Simulation summary

At the RPBE on rescaled r²SCAN geometries level, cleavage on the (310) plane of Cu [Fm-3m] (cut between atomic planes 0.56 Å apart) (remark: not checked against measurements) shows a relaxed W_sep (1×1 cell, total for the two surfaces) of 2.73 J/m^2, an unrelaxed work of separation (both surfaces combined) of 2.81 J/m^2 and a critical stress σc for rigid cleavage, estimated at the r²SCAN peak-stress opening of 18.0 GPa. According to PBEsol on rescaled r²SCAN geometries, cleavage on the (311) plane of Al [Fm-3m] (cut between atomic planes 1.20 Å apart) (remark: not checked against measurements) has a relaxed W_sep (1×1 cell, total for the two surfaces) of 2.29 J/m^2, an unrelaxed work of separation (both surfaces combined) of 2.34 J/m^2 and a critical stress σc for rigid cleavage, estimated at the r²SCAN peak-stress opening of 13.0 GPa. According to RPBE on rescaled PBEsol geometries, cleavage fracture on a (0001) plane decorated with Sb_Co substitutional defects in hexagonal Co [P63/mmc, #194] (4.78 Sb per nm² or 1 per 4 primitive cells of the plane, neutral cell, cut between atomic planes 1.98 Å apart) (remark: not checked against measurements) has a relaxed W_sep (total for the two surfaces) of 2.22 J/m^2.